Computed values

Within r2SCAN+rVV10, Fm-3m Pt(110) on Pnma ZrPtGe(100), fit 4 is found to have an interface separation energy of 6.13 J m⁻², a minimum atom–atom distance between film and substrate of 2.53 Å and a work function of the film minus that of the substrate of 1.95 eV.
Within r2SCAN+rVV10, P63mc MgTe(11-20) on P63mc ZnO(11-20) is found to have an interface separation energy of 0.947 J m⁻², a minimum atom–atom distance between film and substrate of 1.99 Å and an interfacial dipole of 0.623 eV.
Im-3m Ta(110) on Fd-3m Ge(100), fit 3 was studied in r2SCAN+rVV10 (remark: this method failed a lab check: work of separation), where its interface separation energy equals 3.15 J m⁻².
Within r2SCAN+rVV10, BiGaO3(010) [Pcca] with a MoS2(0001) [P6_3/mmc] overlayer is found to have an interface separation energy of 0.228 J m⁻², a minimum atom–atom distance between film and substrate of 3.60 Å and an interfacial dipole of 0.127 eV.
Within r2SCAN+rVV10, GaN(110) [F-43m] with a ZnSiAs2(110) [I-42d] overlayer is found to have an interface separation energy of 1.38 J m⁻², a minimum atom–atom distance between film and substrate of 1.75 Å and an interfacial dipole of 0.186 eV.
Fm-3m LaS(100) on Fm-3m TbAs(100) was studied in r2SCAN+rVV10, where its interface separation energy equals 1.81 J m⁻², its minimum atom–atom distance between film and substrate equals 2.91 Å and its work function of the film minus that of the substrate equals -1.94 eV.
MgI2(0001) [P-3m1] with a Sb(0001) [R-3m] overlayer was studied in r2SCAN+rVV10 (remark: this method failed a lab check: work of separation), where its interface separation energy equals 0.224 J m⁻².
Mg2SiO4(100) [Pnma] with a TaN(100) [Fm-3m] overlayer was studied in r2SCAN+rVV10 (remark: this method failed a lab check: work of separation), where its interface separation energy equals 1.36 J m⁻².